Compound & Space group & Functional & Remark & ΔH$_f$ [eV per atom] \\
\hline
ZnIn$_2$SiO$_6$ & R$\bar{3}$ & LAK & doubtful: it includes the strain energy of another functional's geometry & -2.1 \\
Zr$_3$C$_2$N & I4/mmm & DFT-r2SCAN & - & -1.4 \\
ordered Ta$_{0.5}$Nb$_{0.5}$W & C2/m & DFT-r2SCAN & - & 0.0 \\
ordered CuS$_{0.5}$Te$_{0.5}$ & R3m & DFT-r2SCAN & - & -0.2 \\
CaLaMg4As4 & C2/m & DFT-PBEsol & - & -0.9 \\
K$_4$Cu$_3$Ag & Pmm2 & DFT-r2SCAN & - & 0.3 \\
Li$_2$AgAs & P6$_3$/mmc & PET-OMat-S (machine-learned potential) & - & -0.5 \\
RbYTe$_2$ & R3m & optB88-vdW & doubtful: it includes the strain energy of another functional's geometry & -1.5 \\
BaNi2SbAs & I4mm & DFT-PBEsol & - & -0.6 \\
Cu$_2$CdSiSe$_2$Te$_2$ & Fmm2 & DFT (LDA) & - & -0.2 \\
KTlSn2Br6 & R3 & DFT-HSE06 & - & -1.1 \\
ordered In$_{0.5}$Ga$_{0.5}$Se$_{0.75}$Te$_{0.25}$ & Cm & r2SCAN+D3(BJ) & - & -0.6 \\
ZnCdHgSe$_2$Te & Cm & SG4 & doubtful: it includes the strain energy of another functional's geometry & -0.4 \\
MgHg2S3 & P3m1 & DFT (LDA) & doubtful: it includes the strain energy of another functional's geometry & -0.6 \\
CsLu2F7 & Cmmm & DFT-PBEsol & - & -3.8 \\
zirconium germanate & I4$_1$/a & optB88-vdW & - & -2.8 \\